Simulation summary

MoCl$_5$* → MoCl$_4$* + Cl* on Mo(110) already carrying 10.7 × 10¹⁴ Si adatoms/cm² (surface cell area 1.12 nm²) was studied in r2SCAN+rVV10//rev-vdW-DF2 (remark: the same calculation in rev-vdW-DF2 missed its lab check on clean surfaces' barriers; an adsorbed state may be short-lived; it may split as it lands; no saddle, as the path falls straight to the products), where its forward barrier on the proposed reaction coordinate, measured from the adsorbed reactant equals 0.27 eV.
P in place of one Ta atom 0.6 Å below the N-terminated ε-TaN(10-11) surface (P relaxes off the site) was studied in BEEF-vdW on rescaled rev-vdW-DF2 geometries (remark: the same calculation in rev-vdW-DF2 missed its lab check on pure metals), where its ΔE for host + PH$_3$(g) → host with P in place of one Ta + 3/2 H$_2$(g) + Ta(s) equals 0.68 eV.
ZrO$_2$:Cd (3.12 cat%) in the monoclinic P21/c phase with compensating V_O on 1.56% of sites (0 GPa, Zr$_{31}$CdO$_{63}$ quasirandom supercell, single configuration) was studied in DFT-HSE06 (remark: not checked against measurements), where its calculated VBM–CBM gap (counting any defect levels) equals 5.15 eV.
Within HSE06 on r2SCAN geometries, a Ga atom (neighbours O at 1.81, 1.83 and 1.87 Å; nearest metal Zn at 2.77 Å; 1.87 Å from the defect) with the most spin in its sphere at an O vacancy (charge +1; the missing O was bonded to 1 In, 1 Ga and 2 Zn; nearest metals Ga at 1.9 Å, Zn at 1.9 Å, In at 2.1 Å, Zn at 2.4 Å and In at 3.3 Å) in amorphous In-Ga-Zn oxide (In:Ga:Zn = 1:1:2) (remark: not checked against measurements; a learned potential made the glass; it may ionize in a larger cell; this method's Ga and In couplings were 30 to 70% too small in two measured radicals; the isotropic part lacks core polarization; this form is never the stable one in HSE06) is found to have a Ga-69 isotropic HFCC of 1015 MHz, a smallest-magnitude principal value of the ⁶⁹Ga hyperfine tensor of 957 MHz, an intermediate-magnitude principal component of the gallium-69 hyperfine interaction of 960 MHz and a largest-magnitude principal component of the gallium-69 hyperfine interaction of 1127 MHz.
An In atom (neighbours O at 2.05, 2.07, 2.25, 2.41 and 2.53 Å; nearest metal In at 3.34 Å; 1.97 Å from the defect) at an O vacancy (charge +1; the missing O was bonded to 2 In and 1 Ga; nearest metals In at 1.9 Å, In at 2.0 Å, Ga at 2.6 Å, Ga at 2.7 Å and In at 3.5 Å) in amorphous-phase InGaZnO$_4$ was studied in LAK on r2SCAN geometries (remark: not checked against measurements; a learned potential made the glass; the isotropic part lacks core polarization), where its ¹¹⁵In Fermi contact hyperfine coupling equals 1620 MHz, its principal ¹¹⁵In hyperfine coupling constant of least magnitude equals 1559 MHz, its principal ¹¹⁵In hyperfine coupling constant of intermediate magnitude equals 1562 MHz and its largest-magnitude principal value of the ¹¹⁵In hyperfine tensor equals 1740 MHz.
Within PBEsol ΔSCF on r2SCAN+rVV10 geometries, a Cl atom (bonded to 2 Ru and Al of the surface) of reacted SiMe3Cl (split into C2H6Si (on Ru), CH3 (on Ru) and Cl (on Al and Ru)) on clean (110)-oriented RuAl surface (surface coverage 1.00 nm⁻²) (remark: its lab check passed, but had no case like this; other products may be lower) is found to have a BE(Cl 2p3/2) relative to the Fermi edge with single-line experimental calibration of 198.95 eV.
A C atom (in a molecule with no bond to the surface; bonded to 2 C and S) of intact adsorbed PhSH on non-crystalline SiO$_2$ carrying 4.1 OH per nm² of surface (surface coverage 0.69 nm⁻²) was studied in HSE06 ΔSCF on r2SCAN+rVV10 geometries (remark: not checked against measurements; one small patch, and a learned potential made the glass; the surface is metastable, as it has a lower form), where its core-level C 1s binding-energy shift (relative to C bonded to 2 C and S in gaseous PhSH) equals -0.57 eV.
the reaction SiH3SiH2* → SiH3* + SiH2* on Si-terminated C49-TiSi2(021) (axes a < c < b) was studied in harmonic transition-state theory on RPBE//rev-vdW-DF2, where its 200 °C forward rate constant, log10(k/s⁻¹) equals 8.3, its 300 °C forward rate constant, log10(k/s⁻¹) equals 9.1, its 400 °C forward rate constant, log10(k/s⁻¹) equals 9.7 and its common logarithm of the rate constant of the back reaction in s⁻¹ per site, at 300 °C and unit coverages equals 5.3.
Within r2SCAN-D4//ωB97X-D3(BJ), the dissociative attachment process e + SnHBr$_2$ → Br⁻ + SnHBr in the gas phase (remark: not checked against measurements) is found to have a thermochemical threshold at 0 K of -1.17 eV.
Within PBE0-D3(BJ)//ωB97X-D3(BJ), the reaction WOS$_2$(g) → WS$_2$(g) + O(g) (remark: not checked against measurements; a ground state's spin is unsure) is found to have a bond dissociation energy at 0 K of 6.35 eV.
a free-standing (001) film of 3 cation layers cut from polar orthorhombic (Pca21) Hf0.5Zr0.5O2 (polar axis c, Hf and Zr in alternate planes, bare) was studied in LDA on r2SCAN+rVV10 geometries (remark: not checked against measurements; includes the effect of the field from its faces' net charge; it may have no barrier to the lower form; only metastable), where its surface excess energy per unit area relative to the parent crystal, averaged over both sides equals 2.424 J m⁻² and its E$_{rel}$ (reference: bulk monoclinic P21/c) equals 1377.7 meV per cation.
Within rev-vdW-DF2, the band of the O-H stretch of hydrogen-bonded OH bonded to two Zr (3 modes per cell) on OH-covered monoclinic ZrO$_2$($\bar{1}$11) (2.3 terminal OH nm⁻², 2.3 bridging OH nm⁻², 2.3 H$_2$O nm⁻²) (cell area 1.3 nm²) (remark: such values missed their lab check in r2SCAN+rVV10) is found to have an intensity-weighted mean harmonic frequency of 3387 1/cm.
The Zn$_{\mathrm{Si}}$–H$_{\mathrm{i}}$ center in diamond cubic Si [Fd$\bar{3}$m] (charge state -1, Cs symmetry) was studied in RPBE at r2SCAN's lattice, where its H-Si bond distance at the defect in the 64-site cell with one k-point equals 1.525 Å.
Within HSE06 on r2SCAN geometries, the extrinsic SF on (0001) in hexagonal gallium nitride (GaN) [P6$_3$mc] (repeat distance 54 Å) (remark: may be wrong, to judge by measurements) is found to have a calculated bandgap narrowing of 0.130 eV, a valence band edge shift with respect to the perfect crystal of 0.067 eV and a conduction-band-edge shift with respect to the defect-free crystal, ΔE$_{CBM}$ of -0.062 eV.
the gas-phase dissociative ionization e⁻ + YCl3(OMe2) → YCl2(OMe2) + Cl⁺ + 2 e⁻ was studied in ωB97M-V//ωB97X-D3(BJ) (remark: not checked against measurements), where its thermochemical threshold at 0 K equals 18.67 eV.
The etch step *Hf + *OH + HF(g) + HF(g) → *Hf-F + HF(g) + H2O(g) (HF turning OH into H2O, with a second HF as the proton's relay) on monoclinic HfO$_2$($\bar{1}$11), hydroxylated (2.3 nm⁻² terminal OH, 2.3 nm⁻² bridging OH, 2.3 nm⁻² H$_2$O) (1.31 nm² surface cell) was studied in r2SCAN+rVV10 (remark: not checked against measurements; the product is barely a minimum), where its energy of reaction from the isolated reactants to the adsorbed products, without desorption equals -2.44 eV.
The initial uptake of (cyclopentadienyl)tris(dimethylamido)hafnium after the inhibitor trichloro(propyl)silane (100 Pa; a full layer wherever it stays) on clean (111) surface of copper in comparison with amorphous SiO$_2$ bearing 4.1 OH per square nanometer (under 10 Pa of precursor) was studied in transition-state theory on rev-vdW-DF2//r2SCAN+rVV10 (no better than guessing on published processes) (remark: this method missed its lab check on sticking probabilities; first steps on ideal surfaces, not a film's selectivity; one patch of a glass that a learned potential made; the slab has a lower form; this approach missed its lab check on selectivity; uptake on Cu(111) is rough), where its log10 of the Cu(111)/SiO$_2$ uptake rate ratio at 150 °C equals -1.6, its log10 of the Cu(111)/SiO$_2$ uptake rate ratio at 250 °C equals -2.5 and its log10 of the Cu(111)/SiO$_2$ uptake rate ratio at 350 °C equals -3.1.
Within PBEsol + Boltzmann transport with a constant relaxation time, hexagonal La$_3$TiBi$_5$ intermetallic [P6$_3$/mcm] (r²SCAN geometry) (remark: the same calculation in r2SCAN missed its lab check on Hall coefficients for a constant mean free path; without dispersion, so weakly bound layers or chains may lie too far apart; the mean Hall coefficient's sign depends on the scattering that is assumed; so anisotropic that a polycrystal's value can lie far from the mean) is found to have a weak-field ordinary Hall coefficient at 295 K with the magnetic field along the a axis of 11.4 ×10⁻¹⁰ m³/C, an ordinary weak-field Hall coefficient at 295 K with the field along the c axis (negative for electron-like carriers) of -19.4 ×10⁻¹⁰ m³/C and an ordinary ⟨R$_H$⟩ (295 K, B → 0, orientation average) of 1.15 ×10⁻¹⁰ m³/C.
the reactant complex of the gas-phase reaction Ru(tmm)(CO)2 + Si(CH3)(OSiH3)3 → Ru(Si(OSiH3)3)(CH3)(tmm)(CO)2 (singlet; second reactant: a molecular model of a methyl; surface modeled: a low-k organosilicate; tmm: trimethylenemethane) was studied in PBE0-D3(BJ)//ωB97X-D3(BJ) (remark: not checked against measurements), where its enthalpy minus the summed enthalpies of the isolated reactants, all at 298 K equals -136.8 kJ/mol.
Within DD-r2SCAN, the Li$_{\mathrm{Ga}}$–V$_{\mathrm{O}}$ center in β-Ga$_2$O$_3$ (most stable geometry for each charge state) (remark: not checked against measurements) is found to have a trap level E$_t$ − E$_v$ (0/1+) of 1.73 eV, a pressure coefficient of ε(+1/0) − E$_V$ of -10 meV/GPa and a linear pressure coefficient of E$_{CBM}$ − ε(+1/0) of 55 meV/GPa.
O_i in a-In-Ga-Zn-O (In:Ga:Zn = 5:1:6) (site relaxing to a peroxide at q = 0, d(O–Zn) = 2.04 Å and d(O–In) = 2.22 Å on the first O, d(O–In) = 2.36, 2.44, 2.47 Å on the second, E$_F$ = E$_{CBM}$, μ_O = ½E(O$_2$)) was studied in DD-PBE0 (remark: a learned potential made the glass; not checked against measurements, and a related check on crystals missed; one site in one model), where its formation energy at charge 0 equals 0.81 eV.
the H$_3$PO$_4$-facilitated splitting of the Si–N linkage of SiF$_3$-N(SiH$_3$)$_2$ (a molecular model of silicon nitride) by water in aqueous media (3 extra explicit H2O, [etchant] = 1 M, associative pathway) was studied in ωB97M-V/SMD//B3LYP-D4 (remark: this method missed its lab check), where its Gibbs free energy of the fourth transition state (Si-N bond cleavage) relative to the separated reactants at 25 °C equals 16.6 kJ/mol and its Gibbs free energy of the product complex relative to the separated reactants at 25 °C equals -5.9 kJ/mol.
H_i defect in amorphous In-Zn oxide, cation ratio In:Zn = 2:1 (charge state -1, H forms a hydroxyl on an O with three Zn neighbours (2.03, 2.05, 2.18 Å), nearest other O 2.1 Å from H) was studied in DFT-r2SCAN (remark: a learned potential made the glass; this method's wavenumbers just missed their lab check), where its harmonic O–H stretch wavenumber equals 3632 1/cm, its O–H distance equals 0.971 Å and its Bader net charge on hydrogen equals 0.57 e.
Within r2SCAN+rVV10//rev-vdW-DF2, B2* on Co/Si-terminated CoSi(100) (remark: the same calculation in rev-vdW-DF2 missed its lab check; the surface itself rearranges; the slab's lower magnetic state isn't used) is found to have a formation energy with BH$_3$(g) and H$_2$(g) as reference states of -1.70 eV.